Calculated properties

## cadmium pyroborate (P-1)
r²SCAN results
Fröhlich α (electrons): 2.30
e⁻ polaron binding energy: 122 meV
electron-polaron mass m_pol: 0.69 m_e
αh: 7.50
mean LO phonon frequency ωLO: 51 meV

## AgPdF3 (P2_1/m)
r²SCAN results
Fröhlich α (electrons): 2.67
e⁻ polaron binding energy: 74 meV
electron-polaron mass m_pol: 3.3 m_e
αh: 3.21
polaronic binding energy of a hole: 92 meV
mean LO phonon frequency ωLO: 28 meV

## CaAl2As2O7 (R32)
r²SCAN results
Fröhlich α (electrons): 3.85
e⁻ polaron binding energy: 251 meV
mean LO phonon frequency ωLO: 62 meV

## Ag2ZnSiTe4 (I-4)
r²SCAN+rVV10 and r²SCAN results
Fröhlich α (electrons): 0.157
e⁻ polaron binding energy: 3.6 meV
electron-polaron mass m_pol: 0.12 m_e
αh: 0.264
polaronic binding energy of a hole: 6.0 meV
mean LO phonon frequency ωLO: 23 meV